Simulation summary

When Li2PdPtH2 (Cmmm) is calculated with r2SCAN meta-GGA, the r2SCAN plasma frequency is 7.00 eV, the 300 K resistivity of 8-nm-wide square nanowires calculated with the r²SCAN functional is 8.4 μΩ-cm, the r2SCAN electron-phonon resistivity at 77 K in the Ziman approximation is 0.54 μΩ-cm, the temperature coefficient of the phonon-limited resistivity at 300 K in r2SCAN is 0.501 % per K, the r2SCAN Drude scattering time τ at 300 K is 23.1 fs and the resistivity anisotropy ρ_max/ρ_min is 2.04. We ran r²SCAN+rVV10 on GaH₅Sr (P4/nmm) and found that its net magnetization is 0.00 μ_B/atom. We ran r2SCAN meta-GGA on strontium orthostannate (Cmce) and found that its mass density is 5.71 g/cm^3, its decomposition energy (negative if stable) is -10 meV atom⁻¹ and its cohesive energy is 5.24 eV per atom. When Tc2AlSi2 (I4/mmm) is calculated with DFT (PBE), the cell volume per atom is 13.4 Å^3/atom. When CuLiS (Cmme) is calculated with HSE06 hybrid DFT, the theoretical band gap Eg is 2.25 eV. Experiment gives CuLiS (phase not stated) an optical gap of 2.5 eV (forbidden direct transition assumed, sputtered film, optical transmission and reflection). We ran HSE06 hybrid DFT on anti-Ruddlesden–Popper Bi₂Ca₄O and found that its theoretical minimum direct band gap is 1.76 eV. We ran DFT (PBEsol) on Cd₂InY (Fm3̄m) and found that its cell volume per atom is 22.8 Å^3/atom. When H₄SnTa₅ (P4̄m2) is calculated with r2SCAN meta-GGA, the cell volume per atom is 12.0 Å^3/atom. We ran r2SCAN meta-GGA on SbTbTeZn (P3m1) and found that its heat of formation is -0.95 eV per atom. We ran r²SCAN+rVV10 on Bi₃ITe (R3m) and found that its net magnetization is 0.00 μ_B/atom. We ran LDA against the same structure on γ''-NbNi₃ (compare: structure) and found that its total energy in the local density approximation minus that of the lower structure in the attempt's report is 9 meV atom⁻¹. We ran r²SCAN+rVV10 on K4Te3 (R-3m) and found that its theoretical band gap Eg is 1.57 eV.